1. Na2Al2O7B2 (P-31c): r²SCAN field gradient Vzz (Al) -0.40 ×10²¹ V/m², field gradient's asymmetry (Al) 0.00, quadrupole coupling size (Al) 1.43 MHz, highest NQR line (Al) 0.429 MHz, field gradient Vzz (B) 2.67 ×10²¹ V/m², field gradient's asymmetry (B) 0.00
2. Sn2Pd3Ba3 (Pnma): r²SCAN energy of formation -0.8 eV per atom
3. Bi2CeK3Te6 (C2/m): r²SCAN+rVV10 electron mass (along a) 8.1 m_e, electron mass (along b) 8.1 m_e
4. YSc2MgGa4 (R-3m): r²SCAN field gradient Vzz (Y) -2.47 ×10²¹ V/m², field gradient's asymmetry (Y) 0.00, field gradient Vzz (Sc) 0.18 ×10²¹ V/m², field gradient's asymmetry (Sc) 0.00, quadrupole coupling size (Sc) 0.956 MHz, highest NQR line (Sc) 0.205 MHz
5. ZnCu2La (R3m): r²SCAN energy of formation -0.2 eV per atom
6. GaV2Cl6 (C2/m): HSE calculated band gap 1.3 eV
7. InFeTi2 (P4/mmm): r²SCAN absorption of a small sphere in water (400 to 700 nm) 12 μm²/μm³, absorption of a small sphere in water (700 to 1350 nm) 4.7 μm²/μm³
8. ScIr2Al2 (P4/mbm): r²SCAN magnetisation 0.044 T, spin polarisation at Fermi level 16 %